Simulation summary

Within r2SCAN with a full core hole, an O atom (neighbours Ga at 1.81 Å (which has 4 O), In at 2.04 Å (4 O), Zn at 2.40 Å (5 O); 3.43 Å from the defect) at an O vacancy (charge 0; the missing O was bonded to 1 In and 2 Zn; nearest metals In at 2.0 Å, Zn at 2.2 Å, Zn at 2.6 Å, Ga at 3.1 Å and Ga at 3.3 Å) in underdense amorphous InGaZnO4 of density 4.75 g/cm³ (remark: such values missed their lab check; a learned potential made the glass; includes a lasting rearrangement of the glass) is found to have an O K-edge XANES onset shift (same atom, with defect minus without) of -0.95 eV and a ΔE_centroid (O K-edge XAS, relative to the same atom without the defect) of -0.23 eV.